Computed values

* Sr6SnGeO2 (Imm2): DFT (LDA) energy of mixing from Sr3GeO and Sr3SnO in the Imma structure 6.799 meV/atom